First-principles data

BLYP gives tetragonal Ti2Nb2VN5 (space group I4mm, No. 107) (+2% biaxial strain in the (100) plane, other dimensions held) a density of states N(E) averaged over approximately EF ± 0.2 eV of 0.602 states/eV per atom and an average in-plane stress (σxx + σyy)/2 (tensile > 0) of 10.45 GPa.
DFT (PBEsol) gives orthorhombic PdAuSn8 (space group C222, No. 21) a density of states N(E) averaged over approximately EF ± 0.2 eV of 0.418 states/eV per atom.
r2SCAN+rVV10 predicts that tetragonal La2CoO4 (space group I4/mmm, No. 139) has a density of states N(E) averaged over approximately EF ± 0.2 eV of 0.171 states/eV per atom, a spin polarisation in the vicinity of the Fermi level of -36.18 % and a maximum atom-resolved spin moment of 2.085 μ_B. In the lab, La2CoO4 (phase not stated) shows an ordered moment of 2.9 μB (single crystal, for Co, same in both magnetic phases, not corrected for zero-point reduction, neutron diffraction).
DFT (PBEsol) gives hexagonal TcN (space group P6_3/mmc, No. 194) a density of states N(E) averaged over approximately EF ± 0.2 eV of 0.649 states/eV per atom and an avg. Fermi velocity vF of 5.487 10⁵ m/s.
r2SCAN+rVV10 gives W2Co2CuAl3 (space group Pmmm) (-1.5% biaxial strain in the (100) plane) a density of states N(E) averaged over approximately EF ± 0.2 eV of 0.720 states/eV per atom.
LAK gives monoclinic Al4As2NSb (space group Pm, No. 6) a density of states N(E) averaged over approximately EF ± 0.2 eV of 0.092 states/eV per atom.
optB88-vdW predicts that tetragonal CoAgCu6 (space group P4/mmm, No. 123) (-3% biaxial strain in the (001) plane) has a density of states N(E) averaged over approximately EF ± 0.2 eV of 0.489 states/eV per atom, a spin polarisation in the vicinity of the Fermi level of -52.76 % and a maximum atom-resolved spin moment of 1.202 μ_B.
DFT-LDA predicts that trigonal SiAs2CSe5 (space group P3m1, No. 156) (remark: doubtful) has a density of states N(E) averaged over approximately EF ± 0.2 eV of 0.252 states/eV per atom.
r2SCAN meta-GGA predicts that TiTaCr2C2 (space group P4mm) has a density of states N(E) averaged over approximately EF ± 0.2 eV of 0.383 states/eV per atom.
r2SCAN meta-GGA gives CoCu (space group P-6m2) (-2.4% biaxial strain in the (11-20) plane, other dimensions held) a density of states N(E) averaged over approximately EF ± 0.2 eV of 0.601 states/eV per atom, an avg. Fermi velocity vF of 4.839 10⁵ m/s, a spin polarisation in the vicinity of the Fermi level of -54.90 % and a maximum atom-resolved spin moment of 1.893 μ_B.
DFT (PBEsol) predicts that rhombohedral HfTi4N5 (space group R-3m, No. 166) (+2% biaxial strain in the (0001) plane) has a density of states N(E) averaged over approximately EF ± 0.2 eV of 0.410 states/eV per atom, an elastic strain energy of 12.21 meV atom⁻¹ and an average in-plane stress (σxx + σyy)/2 (tensile > 0) of 10.06 GPa.
r2SCAN meta-GGA predicts that WC-type NbN (space group P-6m2) (-0.75% biaxial strain in the (11-20) plane) has a density of states N(E) averaged over approximately EF ± 0.2 eV of 0.081 states/eV per atom.
optB88-vdW predicts that ZrN (space group P63/mmc) (-3% biaxial strain in the (0001) plane) has a density of states N(E) averaged over approximately EF ± 0.2 eV of 0.298 states/eV per atom.
DFT-LDA predicts that Sc2Ni2Sn (space group P4/mbm) (+1.5% uniaxial strain along [001]) has a density of states N(E) averaged over approximately EF ± 0.2 eV of 0.702 states/eV per atom.
DFT (PBEsol) predicts that monoclinic AgCu4NiSn2 (space group Pm, No. 6) has a density of states N(E) averaged over approximately EF ± 0.2 eV of 0.342 states/eV per atom.
DFT (PBE) gives orthorhombic Ag5NiSn2 (space group Pmm2, No. 25) (+2.25% shear strain between [001] and [010]) a density of states N(E) averaged over approximately EF ± 0.2 eV of 0.345 states/eV per atom.